First-principles data

Formula  Symmetry  System  Method  Remark  Al self-force constant along the softest principal axis [eV/Å²]  Al self-force constant in the principal direction of intermediate stiffness [eV/Å²]  on-site force constant of Al along the stiffest direction [eV/Å²]
3C-silicon carbide  F-43m  Al_C, defect charge +1, spin magnetic moment 2 μB  DFT (r2SCAN)  rough, as its electronic state depends on the k-points  14.6  14.6  23.6